Simulation summary

Within PBEsol+DMFT, a (100) slab of IrRuCaSi₂ [I-4m2, No. 119] (4.1 Å film) is found to have a largest lasting moment of a d shell in the paramagnet of 0.153 μB, a largest instantaneous moment of a d shell of 1.427 μB and a mass enhancement of the quasiparticles of 1.110.